First-principles data

## Al5O3N3 (Pmm2), (021) surface
r2SCAN results
remark: may be polar
surface energy: 2.31 J/m2

## orthorhombic Cu2SnTe2Se(112) (Imm2, orthorhombic)
r2SCAN+rVV10 results
surface energy: 0.50 J/m2